When monoclinic Cs₂HAsO₄·2H₂O (space group P2₁/c, monoclinic) is calculated with r2SCAN meta-GGA, the electron effective mass at 6° from the normal to the bc plane is 0.48 m_e, the effective mass mn* for electrons 6° away from the c axis is 0.49 m_e and the electron effective mass along [010] is 0.54 m_e.

When hexagonal Y-Au-Zn compound YAuZn (space group P6̄2m, hexagonal) is calculated with r2SCAN meta-GGA, the wavelength of the reflectance dip is 660 nm and the reflectance at the dip minimum is 50 %.